{"compound": "MgMnCu4Zn2", "space_group": "P4/mmm", "system": "+1.5% biaxial strain in the (100) plane", "method": "PBEsol", "DOS within ~0.4 eV of EF [states/eV per atom]": 0.366, "maximum site-projected spin moment [μ_B]": 3.429, "strain energy [meV per atom]": 3.404, "mean in-plane normal stress in the tension-positive convention [GPa]": 2.916}